First-principles data

With HISS, we obtain for Na on the Nb site in LiNbO2 (lithium niobite) (P63/mmc) (1-in-8 replacement) a net spin magnetisation per cell of 2 μ_B and a maximum atom-resolved spin moment of 0.296 μ_B.
Calculations on Co7Ti4Ge3Si3 (R3m) with HSEsol yield a DOS near E_F (about ±0.4 eV) of 0.609 states/eV per atom.
Calculations on Pb4AgAuNi2 (P2/m) with MACE-MPA-0 (machine-learned potential) yield a volume per atom of 22.8 Å^3/atom.
With DFT-HSE06, we obtain for Na3Ba3AsSb2 (P-62m) a calculated largest E_g near the Fermi energy of 1.239 eV and a calculated ε(lowest unoccupied) − ε(highest occupied) of 1.239 eV.
Calculations on CdAg2GeS4 (Pna21) with DFT-HSE06 yield a heat of formation of -0.46 eV/atom.
Calculations on BiCsSTe (R3m) with DFT-PBEsol yield a G_Hill of 17.32 GPa, an E_VRH of 44.15 GPa, an elastic stiffness coefficient c11 of 56.12 GPa, an elastic stiffness coefficient c12 of 17.25 GPa, an elastic stiffness coefficient c13 of 22.42 GPa and an elastic stiffness coefficient c33 of 57.68 GPa.
Calculations on a neutral In-on-Zn antisite defect in InZn3Ag3 (P63/m) (supercell of 28 atoms) with HISS yield a DOS near E_F (about ±0.4 eV) of 0.196 states/eV per atom.
Calculations on a neutral O interstitial in Ag2CuAlSe4 (I-4) (32-atom cell) with SOGGA yield a DOS near E_F (about ±0.4 eV) of 0.615 states/eV per atom.
With DFT-r2SCAN, we obtain for Ge on the Ga site (site 1 of 2) in Ga3Sc2YN6 (C2/m) (1-in-9 replacement) an a-axis lattice constant of 5.451 Å, a b of 9.514 Å, a c-axis lattice parameter of 5.336 Å, a mean distance between the dopant and its 6 nearest neighbours of 2.113 Å and a ΔV_atom/V_atom of -0.408 %.
With DFT-r2SCAN, we obtain for a neutral Cu-on-Mn antisite defect in CuMnY2C (P4/mmm) (supercell of 30 atoms) (remark: not the ground state) a DOS near E_F (about ±0.4 eV) of 0.518 states/eV per atom, a degree of spin polarisation around E_F of -2.81 %, a net spin magnetisation per cell of 13.03 μ_B and a maximum atom-resolved spin moment of 3.081 μ_B.
Calculations on WMo3 (Fm-3m) with DFT-r2SCAN yield a Debye characteristic temperature from elastic data of 437.5 K.
With HSE03, we obtain for the (11-20) surface of Hf3RhS6 (R-3) (6.1 Å film) a calculated band gap of 0.00 eV.
With DFT-r2SCAN, we obtain for CaMgSc2Zn4 (R-3m) a DOS near E_F (about ±0.2 eV) of 0.505 states/eV per atom.
With rev-vdW-DF2, we obtain for Ga3Rh2Ru (P-3m1) a DOS near E_F (about ±0.4 eV) of 0.276 states/eV per atom.
With DFT-r2SCAN, we obtain for the (010) facet of Sn4Au2PdCo (C2/m) (4.1 Å thin film) an average nearest-neighbor distance ⟨d_NN⟩ of 2.568 Å, a height difference between the highest and lowest nuclei in the film of 3.208 Å and a shortest interatomic distance of 2.491 Å.
Calculations on Br substituting for Se (next to 1 La, 3 Na and 2 Y) in Na2LaYSe4 (P2/m) (1 in 16) with r2SCAN+D3(BJ) (remark: doubtful) yield a net spin magnetisation per cell of 0.352 μ_B and a maximum atom-resolved spin moment of 0.034 μ_B.
Calculations on the (001) surface of Pd2Au (C2/c) (4.6 Å film) with DFT-r2SCAN yield a work function Φ of 5.40 eV.
With DFT-r2SCAN, we obtain for the (001) facet of IrBaAs2 (Cmcm) (11.3 Å thin film) a DOS near E_F (about ±0.2 eV) of 0.509 states/eV per atom.
Calculations on CdSnO3 (cadmium metastannate) (R3c) with GAM (remark: doubtful: it includes the strain energy of another functional's geometry) yield a heat of formation of -1.25 eV/atom.
Calculations on Mn on the Cr site (site 2 of 2) in Cr2CaSe4 (P2/m) (1-in-8 replacement) with DFT-r2SCAN yield an a-axis lattice constant of 6.384 Å, a b of 3.799 Å, a c-axis lattice parameter of 6.970 Å, a mean distance between the dopant and its 6 nearest neighbours of 2.594 Å and a ΔV_atom/V_atom of 0.680 %.
With BEEF-vdW, we obtain for the (100) facet of GaNi2La2 (C2/c) (13.6 Å thin film) a work function Φ of 2.60 eV.
With DFT-PBEsol, we obtain for the (110) surface of Y3Au2Ga (P4/mmm) (5.0 Å film) a surface energy γ of 1.16 J/m^2.
Calculations on the (100) facet of Zn2MgSe3 (I-4m2) (8.1 Å thin film) with vdW-DF3-opt1 yield a valence band maximum below the vacuum level of 6.03 eV.
Calculations on the (0001) facet of Al2CoFe4 (R-3m) (11.5 Å thin film) with EAM (force field) yield a surface energy γ of 1.95 J/m^2.
With HISS, we obtain for the (10-10) facet of PdBaO3 (P63mc) (4.9 Å thin film) (remark: doubtful: it includes the strain energy of another functional's geometry) a surface energy γ of 0.53 J/m^2.
With DFT-HSE06, we obtain for the (010) surface of Y2Hf2N3 (C2/m) (8.4 Å film) a DOS near E_F (about ±0.2 eV) of 0.369 states/eV per atom.
With DFT-r2SCAN, we obtain for C substituting for B in ZrCo2BSi (I4mm) (1 in 5) an a-axis lattice constant of 3.593 Å, a c-axis lattice parameter of 8.987 Å, a mean distance between the dopant and its 5 nearest neighbours of 2.048 Å and a ΔV_atom/V_atom of -0.824 %.
Calculations on Ti on the Al site (site 2 of 2) in CaAl2O4 (calcium monoaluminate) (P21/m) (1-in-16 replacement) with HISS yield a calculated ε(lowest unoccupied) − ε(highest occupied) of 4.319 eV, a net spin magnetisation per cell of 1 μ_B and a maximum atom-resolved spin moment of 0.738 μ_B.
With DFT-PBEsol, we obtain for ScNbFeSiGe (Cm) a DOS near E_F (about ±0.4 eV) of 0.745 states/eV per atom and a mixing enthalpy with respect to C2/m ScNbFeSi2 and C2/m ScNbFeGe2 of 3.159 meV atom⁻¹.
With MS-B86bl, we obtain for AlWO4 (Cmmm) (remark: doubtful: the average over energy may be far from the value at the Fermi level itself, and can even change the other way) a DOS near E_F (about ±0.4 eV) of 0.188 states/eV per atom.
With HISS+SOC, we obtain for the (100) surface of Be4CdTe5 (I-4m2) (4.1 Å film) a valence band maximum below the vacuum level of 5.52 eV.
Calculations on Ba2SrO3 (Immm) with rigid-ion Morse (force field) yield a G_Hill of 32.39 GPa, an E_VRH of 82.73 GPa, a Poisson's ratio (Hill) of 0.277, a longitudinal wave velocity of the polycrystalline aggregate of 4.248 km/s, a speed of sound (shear waves, polycrystal) of 2.359 km/s and a Debye characteristic temperature from elastic data of 290.6 K.